We ran scalar-relativistic r2SCAN on the Kr–Bi pair (neutral atoms, isolated) (lowest state identified, negative values mean the bismuth end is negative) and found that its net electric dipole at a pair distance of 1.4 Å is -4.46 D, its net electric dipole at a pair distance of 1.5 Å is -4.55 D, its net electric dipole at a pair distance of 1.6 Å is -4.52 D, its net electric dipole at a pair distance of 1.8 Å is -4.23 D, its net electric dipole at a pair distance of 2 Å is -3.78 D and its net electric dipole at a pair distance of 2.2 Å is -3.28 D.

We ran r2SCAN+rVV10 on an inhibitor layer of acetic acid (bound by AcOH + H* → C2H3O2* + H2) on Si(100)-(2×1), with one H on each dimer atom (1.18 nm² cell, 0.8 molecules per nm²) (remark: this layer may not form) and found that its van der Waals footprint of the molecules as a fraction of the surface area is 0.13, its D_max of the openings in the layer is 10.4 Å and its mean molecular height above the surface, measured to the topmost atom is 3.9 Å.

When nitrogen incorporated in place of oxygen in an amorphous In-Zn-O network (In-to-Zn ratio of 2 to 1) (in place of an O atom that had three In neighbors at 2.05, 2.11 and 2.13 Å, Fermi level at the bottom of the conduction band, with 1/2 N2 and 1/2 O2 as references) is calculated with HISS (remark: a learned potential made the glass; not checked against measurements, and a related check on crystals missed; a single hole may be bound too weakly; one site in one model), the E^f (q = 0) is 4.53 eV.

When the reaction [C2H5O]* + MoOCl4 → Cl* + [C2H5O]MoOCl3 at a full inhibitor layer of ethanol (bound by EtOH + OH* → C2H5O* + H2O; 3.4 per nm²) on OH-terminated amorphous SiO2 (4.1 OH nm⁻²) (lateral cell area: 1.45 nm²) is calculated with r2SCAN+rVV10 (remark: an unconfirmed saddle; one patch of a glass that a learned potential made; the slab has a lower form), the atoms-in-molecules (AIM) charge of the reacting Si atom at the transition state is 3.27 e, the atoms-in-molecules (AIM) charge of the reacting O atom at the transition state is -1.08 e, the atoms-in-molecules (AIM) charge of the reacting Mo atom at the transition state is 2.51 e and the atoms-in-molecules (AIM) charge of the reacting Cl atom at the transition state is -0.71 e.

We ran BEEF-vdW on rescaled rev-vdW-DF2 geometries on outward migration of atomic carbon at the silicon-terminated (011) surface of IrSi (axes b < a < c, 1.3 C atoms/nm², from its most stable site up to 2.15 Å deep to that on the surface) (remark: not checked against measurements; a whole plane shifted sideways, so it may depend on the slab's size) and found that its E_a (overall, without ZPE) is 0.76 eV.

We ran r2SCAN+rVV10 on the reaction RuO4 → RuO4* (between the inhibitors) at a full inhibitor layer of butanal (bound by butanal → C4H7O* + ½ H2; 3.8 per nm²) on bare (0001) face of ruthenium (lateral cell area: 1.57 nm²) (remark: not checked against measurements; the inhibitors move aside, over an unknown barrier; the top may be a constrained point on the way into the layer) and found that its apparent barrier (transition state vs. separated reactants) is -0.60 eV.

We ran r2SCAN-D4/SMD//B3LYP-D4 on aqueous Si-O scission with H2PO4⁻ as the etching species (Si(OSiH3)2F-OSiH3 cluster for SiO2) (3 additional explicit water molecules, 1 M etchant, associative pathway, not the lowest path found) (remark: this method missed its lab check) and found that its activation free energy at 25 °C (largest rise from the reactants or any earlier minimum) is 47.1 kJ mol⁻¹.

When Ru(Hf) in m-HfO2 (charge -3, spin 1/2, about C1 symmetry, nucleus: Ru with 4 O at 2.02 to 2.13 Å and 1 Hf at 2.67 Å, part of the defect and with the most spin) is calculated with DFT-HSE06 (remark: not checked against measurements; this charge is never the stable one), the ¹⁰¹Ru quadrupole coupling constant C_Q is -164 MHz and the electric field gradient asymmetry parameter is 0.89.

When an O atom (in OH; bonded to H, and to Si of the surface; donating an H bond to N) of reacted H2O (split into OH (on Si) and H (on N)) on clean β-Si3N4(0001) surface (surface concentration Γ = 0.67 nm⁻²) is calculated with HSE06 ΔSCF on r2SCAN+rVV10 geometries (remark: not checked against measurements; the surface is metastable, as it has a lower form; other products may be lower), the ΔE_B(O 1s) relative to O bound to 2 H in H2O(g) is -2.92 eV.

We ran r2SCAN+rVV10 on polar orthorhombic ZrO2 doped with 6.25% Y (cation-site basis) with both compensating (1.56%) and uncompensated (3.12%) vacancies on the O sites (stress-free, single Zr30Y2O61 special quasirandom structure, collective polarization reversal through the Pbcm intermediate with oxygen crossing the cation planes) and found that its average volume per cation in the transition-state structure is 33.01 Å3 and its calculated electronic band gap (at the transition state) is 0.7 eV.

We ran rev-vdW-DF2 on the reaction CpH* → (Cp)* + H* on Al/Ni-terminated NiAl(110) precovered with 6.4 Al(CH3) per nm² (simulation cell of 0.94 nm² in the surface plane) (remark: this method missed its lab check on clean surfaces' barriers; the layer rearranges into a higher form than its reference, and a lower one may exist; it binds differently on the clean surface) and found that its difference in gas-referenced transition-state energy between the covered and clean surfaces (covered − clean) is 2.11 eV.

We ran ωB97M-V//r2SCAN+rVV10 on atomic O adsorbed on the clean MgO(100) surface (at an adsorbate coverage of 0.71 per square nanometre) (remark: not checked against measurements) and found that its electronic adsorption energy ΔE_ads, exothermic negative is -2.06 eV and its adsorption energy using one-half the total energy of free O2 as the zero is 0.62 eV.

We ran LC-ωPBE-D3(BJ)/SMD//B3LYP-D4 on the cleavage of the Si–N bond in the silicon nitride model cluster SiF3-N(SiH3)2 by aqueous OH⁻ in the presence of N(CH3)4⁺ (explicit solvation by 3 extra waters, 1 molar etchant in preassociated form, associative channel, distinct from the lowest channel identified) (remark: this method missed its lab check; rough, as a constrained structure stands in for a saddle; ωB97M-V's Si-N barriers are far below those from measured etch rates) and found that its activation free energy at 25 °C (largest rise from the reactants or any earlier minimum) is 83.4 kJ mol⁻¹.

When wurtzite AlN(0001) sandwiched between short-circuited Ti(0001) electrodes (8 cation planes thick, hcp Ti strained to fit the film, single domain) is calculated with self-consistent HSE06 on r2SCAN+rVV10 geometries (remark: not checked against measurements; the electrode is strained by up to 5.9%; an interface reacted; a hybrid is unreliable in the metal), the out-of-plane electric field in the film (negative when opposite to the polarization) is 6.4 MV/cm.

When Cl(Se) in wurtzite CdSe is calculated with DFT-HSE06 (remark: this method missed its lab check), the highest stable charge state is 1 e and the lowest stable charge state is 0.00 e.

When an O atom (bonded to 3 In; 3.05 Å from the defect) at interstitial H (charge -1; as H on metal; nearest metals In at 1.7 Å, Ga at 2.7 Å, Zn at 3.0 Å, Zn at 3.3 Å and Ga at 3.5 Å) in underdense amorphous InGaZnO4 of density 5.24 g/cm³ is calculated with DFT-r2SCAN (remark: not checked against measurements; a learned potential made the glass; usually not the lowest form at this charge; without the cell's charged background, about 0.2 eV higher per unit of positive charge; with the core hole its sign may differ), the O 1s binding energy shift without final-state effects, relative to the O average in the defect-free film is -0.21 eV and the O 1s binding energy shift in the initial-state approximation, relative to the same atom without the defect is -0.26 eV.

When a TiO2/GeO2 superlattice (rutile phase, (100) stacking) (2 and 2 cation planes in turn, stress-free, space group Pmn21) is calculated with r2SCAN+rVV10 (remark: not checked against measurements), the O weight at the valence band maximum (VBM) is 0.99, the Ti character of the CBM is 0.79, the Ge character of the CBM is 0.11 and the O character of the CBM is 0.10.

When potassium interstitial in amorphous Ga2O3 (E_F = (E_VBM + E_CBM)/2) is calculated with DFT-r2SCAN (remark: not checked against measurements; a learned potential made the glass), the stable charge state q is 1 e.

When the gas-phase dissociative ionization e⁻ + MoCpH(CO)3 → MoH(CO)3 + Cp⁺ + 2 e⁻ is calculated with B2GP-PLYP-D3(BJ)//ωB97X-D3(BJ) (remark: not checked against measurements), the thermochemical threshold E_th(0 K) is 13.54 eV.

When B on Ga's site in zinc-blende GaSb (space group F-43m) (in the growth that favours it most, with chemical potentials relative to the elements of 0 eV for B and -0.42 eV for Ga) is calculated with r2SCAN+rVV10 with HSE06 band edges (remark: an unsure finite-size correction; not checked against measurements), the charge-state 0 formation energy (E_F at the VB maximum) is 1.40 eV and the formation energy ΔE_f with the Fermi level at the center of the bandgap is 1.40 eV.

We ran RPBE//rev-vdW-DF2 on the dissociation of adsorbed CH3NH2 into adsorbed CH2NH2 and H on Mo(110) (remark: not checked against measurements) and found that its ΔE_rxn (species adsorbed separately) is -0.25 eV.

When one Pd atom on free-standing pristine monolayer 1H-WSe2, at 6% biaxial tension (at the transition state for passing through) is calculated with r2SCAN+rVV10, the perpendicular distance from the mid-plane of the sheet is 0.87 Å, the Bader charge on the Pd atom is -0.17 e, the site-projected moment of Pd (Hirshfeld scheme) is 0.04 μB, the spin moment of the whole cell (N↑ − N↓) is 2 μB, the d_min(Pd–Se) is 2.42 Å and the d_min(Pd–W) is 2.51 Å.

When the electron-induced dipolar dissociation of gaseous SbH2(SiH3) into H⁻ and rearranged SbH(SiH3)⁺ is calculated with PBE0-D3(BJ)//ωB97X-D3(BJ) (remark: not checked against measurements), the thermochemical threshold E_th(0 K) is 10.21 eV.

We ran rev-vdW-DF2 on an ordered monolayer of the carboxylic acid C12H24O2 (R-COOH → RCOO* + H*, R = undecyl, H* on a surface anion) on bare (101)-oriented anatase TiO2 substrate (grafting density 3.45 molecules/nm², 2 per simulation cell) and found that its no. of gauche bonds in tails is 0 per cell, its average number of molecule–surface bonds is 1.5 per molecule and its mean bonding distance between oxygen in the molecule and titanium in the surface is 2.04 Å.